compound & symmetry & functional & result \\
\hline
Se1 Y8 & P-62m & r2SCAN meta-GGA & EFG tensor eigenvalue V_zz for Se -6.92 ×10²¹ V/m²; electric field gradient asymmetry η at the selenium nucleus 0.00 \\
Ni2RhZn & I4/mmm & r2SCAN meta-GGA & EFG tensor eigenvalue V_zz for Zn 2.91 ×10²¹ V/m²; electric field gradient asymmetry η at the zinc nucleus 0.00; size of the Zn NMR quadrupolar coupling C_Q 8.59 MHz; max. NQR freq. (Zn) 2.58 MHz \\